Calculated properties

## amorphous SiO2 with 4.1 OH per nm², carrying the product of O-H* + Mo(C6H6)2 → O-Mo(C6H6)(C6H6·H)*, reaction Mo(C6H6)(C6H6·H)* + H2 → Mo(C6H6·H)(H2)* + C6H6 (with further changes of bonds, with the co-reactant's H-H bond parted), 1.45 nm² cell, gas at 10 Pa
transition-state theory on HSE06-D3(BJ)//r2SCAN+rVV10 results
remark: not checked against measurements; a lower path may exist; from a constrained structure, not a true saddle; one patch of a glass that a learned potential made; other bonds change too; the precursor's own reaction is doubtful; the slab has a lower form; with estimated vibrations
log10 of the net turnover frequency in s⁻¹ at 150 °C, neglecting competing reactions: -10.5
log10 of the net turnover frequency in s⁻¹ at 250 °C, neglecting competing reactions: -7.8
log10 of the net turnover frequency in s⁻¹ at 350 °C, neglecting competing reactions: -6.0
log10 of the net turnover frequency in s⁻¹ at 450 °C, neglecting competing reactions: -4.7

## a-Si3N4 with 4.3 NH2/nm² and 4.3 NH/nm², reaction [C2H3O2]* + HfCp(OMe)3 → OMe* + [C2H3O2]Hf(C5H5)(OMe)2 (HfCp(OMe)3 = (cyclopentadienyl)trimethoxohafnium) at a full inhibitor layer of acetic acid (bound by AcOH + NH2* → C2H3O2* + NH3; 4.3 per nm²), 10 Pa gas pressure, 1.16 nm² cell
transition-state theory on r2SCAN+rVV10 results
remark: not checked against measurements; a higher saddle may lie on the way; from a constrained structure, not a true saddle; its edge-sharing tetrahedra may be unusually reactive; one patch of a glass that a learned potential made; the by-product is still bonded; the slab has a lower form; with estimated vibrations
log10 of the net turnover frequency in s⁻¹ at 150 °C, neglecting competing reactions: -14.3
log10 of the net turnover frequency in s⁻¹ at 250 °C, neglecting competing reactions: -12.9
log10 of the net turnover frequency in s⁻¹ at 350 °C, neglecting competing reactions: -12.0

## bare Mo(110), reaction NH3 → NH2* + H*, 1.12 nm² cell, gas at 10 Pa
transition-state theory on rev-vdW-DF2//r2SCAN+rVV10 results
remark: this method missed its lab check on sticking probabilities; assumes that the H is carried off
log10 of the net turnover frequency in s⁻¹ at 150 °C, neglecting competing reactions: 4.5
log10 of the net turnover frequency in s⁻¹ at 250 °C, neglecting competing reactions: 4.6
log10 of the net turnover frequency in s⁻¹ at 350 °C, neglecting competing reactions: 4.4
log10 of the net turnover frequency in s⁻¹ at 450 °C, neglecting competing reactions: 4.1

## clean TiN(100), reaction [C6H5N]H* + Mo(NMe2)4 → [C6H5N]Mo(NMe2)3* + HNMe2 (Mo(NMe2)4 = tetrakis(dimethylamido)molybdenum) at a full inhibitor layer of aniline (bound by aniline → C6H6N* + ½ H2; 4.5 per nm²), less one molecule per cell,, 10 Pa gas pressure, 1.78 nm² cell
transition-state theory on optB88-vdW//r2SCAN+rVV10 results
remark: not checked against measurements; with estimated vibrations
log10 of the net turnover frequency in s⁻¹ at 150 °C, neglecting competing reactions: -21.0
log10 of the net turnover frequency in s⁻¹ at 250 °C, neglecting competing reactions: -18.3
log10 of the net turnover frequency in s⁻¹ at 350 °C, neglecting competing reactions: -16.4

## amorphous Al2O3 with 7.2 OH per 100 Å² of surface, reaction [C6H6N]* + MoO2Cl2 → Cl* + [C6H6N]MoO2Cl at a full inhibitor layer of aniline (bound by aniline + OH* → C6H6N* + H2O; 4.5 per nm²), 10 Pa gas pressure, 1.11 nm² cell
transition-state theory on r2SCAN+rVV10 results
remark: not checked against measurements; from a constrained structure, not a true saddle; one patch of a glass that a learned potential made; the constraint may raise the top; the slab has a lower form; with estimated vibrations
log10 of the net turnover frequency in s⁻¹ at 250 °C, neglecting competing reactions: -11.2
log10 of the net turnover frequency in s⁻¹ at 400 °C, neglecting competing reactions: -8.8
log10 of the net turnover frequency in s⁻¹ at 550 °C, neglecting competing reactions: -7.2

## clean (0001) facet of Ru, reaction MeSH → CH3S* + H* (by C-H scission; MeSH = methanethiol), 10 Pa gas pressure, 1.01 nm² cell
transition-state theory on optB88-vdW//r2SCAN+rVV10 results
remark: r2SCAN+rVV10 missed its lab check on sticking probabilities; assumes that the H is carried off; with estimated vibrations
log10 of the net turnover frequency in s⁻¹ at 150 °C, neglecting competing reactions: 4.5
log10 of the net turnover frequency in s⁻¹ at 250 °C, neglecting competing reactions: 4.5
log10 of the net turnover frequency in s⁻¹ at 350 °C, neglecting competing reactions: 4.5
log10 of the net turnover frequency in s⁻¹ at 450 °C, neglecting competing reactions: 4.3

## clean (111) facet of Cu, reaction Ru(dmbd)(CO)3 → Ru(dmbd)(CO)2* + CO* (Ru(dmbd)(CO)3 = tricarbonyl(2,3-dimethylbutadiene)ruthenium) at a full inhibitor layer of ethanol (bound by EtOH → C2H5O* + ½ H2; 4.7 per nm²), less one molecule per cell,, 10 Pa gas pressure, 1.48 nm² cell
transition-state theory on optB88-vdW//r2SCAN+rVV10 results
remark: not checked against measurements; an unconfirmed saddle; the inhibitors move aside, over an unknown barrier; the product can fall back, so it assumes a further step that takes 1 s; the top may be a constrained point on the way into the layer; with estimated vibrations
log10 of the net turnover frequency in s⁻¹ at 150 °C, neglecting competing reactions: -19.4
log10 of the net turnover frequency in s⁻¹ at 250 °C, neglecting competing reactions: -18.9
log10 of the net turnover frequency in s⁻¹ at 350 °C, neglecting competing reactions: -18.5

## bare amorphous HfO2, reaction [C2H6N]* + MoCl5 → Cl* + [C2H6N]MoCl4* at a full inhibitor layer of (dimethylamino)trimethylsilane (bound by SiMe3(NMe2) → SiC3H9* + C2H6N*; 0.8 per nm²), 1.19 nm² cell, gas at 10 Pa
transition-state theory on r2SCAN+rVV10 results
remark: not checked against measurements; from a constrained structure, not a true saddle; one patch of a glass that a learned potential made; the true top may be higher; with estimated vibrations
log10 of the net turnover frequency in s⁻¹ at 250 °C, neglecting competing reactions: -5.6
log10 of the net turnover frequency in s⁻¹ at 400 °C, neglecting competing reactions: -1.4
log10 of the net turnover frequency in s⁻¹ at 550 °C, neglecting competing reactions: 0.8